DFT results

| Crystal | Case | Method | Remark | Mean length of the S atom's bonds to the host (in the top atomic layer) [Å] | Mean length of the S atom's bonds to the host (in the third atomic layer (a fourfold site)) [Å] | Mean length of the S atom's bonds to the host (in the fifth atomic layer) [Å] | Mean length of the S atom's bonds to the host (in the seventh atomic layer) [Å] |
|---|---|---|---|---|---|---|---|
| clean GaAs(001)-β2(2×4) | neutral S atom on As's site, slab model with a 2.55 nm² lateral cell | r2SCAN+rVV10 | the reference has a trapped carrier, so it depends on that one's depth | 2.39 | 2.44 | 2.45 | 2.46 |